DFT results

manganese diselenide (R3̄m); r2SCAN with spin–orbit coupling; MCA constant: 1.08 MJ/m³; magnetic anisotropy energy (MAE): 0.43 meV per magnetic atom; anisotropy field: 5.0 T; magnetic hardness parameter κ: 2.14; theoretical maximum energy product: 59 kJ/m³
SrFeCmHfO6 (F-43m); r2SCAN with spin–orbit coupling; MCA constant: 0.20 MJ/m³; magnetic anisotropy energy (MAE): 0.079 meV per magnetic atom
Ag3MnCr2Se6 (C2/m); r2SCAN with spin–orbit coupling; MCA constant: 0.29 MJ/m³; magnetic anisotropy energy (MAE): 0.15 meV per magnetic atom; anisotropy field: 1.5 T; magnetic hardness parameter κ: 1.24; theoretical maximum energy product: 47 kJ/m³
Fe13Co3 (Amm2); r2SCAN with spin–orbit coupling; MCA constant: 0.019 MJ/m³; magnetic anisotropy energy (MAE): 0.0014 meV per magnetic atom
Ni₄Ir₃ (I4/mmm); r2SCAN with spin–orbit coupling; MCA constant: 4.51 MJ/m³; magnetic anisotropy energy (MAE): 0.49 meV per magnetic atom
Fe₃NiAs₄ (Pm); r2SCAN with spin–orbit coupling; MCA constant: 0.14 MJ/m³; magnetic anisotropy energy (MAE): 0.032 meV per magnetic atom
Co₄Ni (Immm); r2SCAN with spin–orbit coupling; MCA constant: 0.018 MJ/m³; magnetic anisotropy energy (MAE): 0.0012 meV per magnetic atom; vs expt.: Co0.8Ni0.2 (alloy, hcp, P63/mmc): magnetic anisotropy constant 0.17 MJ/m³ (single crystal, K1 (Ku1), minor fcc phase present, torque magnetometry)
TiCrGe (I4/mmm); r2SCAN with spin–orbit coupling; MCA constant: 0.091 MJ/m³; magnetic anisotropy energy (MAE): 0.026 meV per magnetic atom
Ca₂Co₂P₂N (C2/m); r2SCAN with spin–orbit coupling; MCA constant: 0.33 MJ/m³; magnetic anisotropy energy (MAE): 0.11 meV per magnetic atom
MnRh₄Zn₂Ge (P4/mmm); r2SCAN with spin–orbit coupling; MCA constant: 0.29 MJ/m³; magnetic anisotropy energy (MAE): 0.20 meV per magnetic atom
Sc3Co2In (P4/mmm); r2SCAN with spin–orbit coupling; MCA constant: -0.12 MJ/m³; magnetic anisotropy energy (MAE): -0.041 meV per magnetic atom
KCo₂S₂ (I4/mmm); r2SCAN with spin–orbit coupling; MCA constant: -0.83 MJ/m³; magnetic anisotropy energy (MAE): -0.24 meV per magnetic atom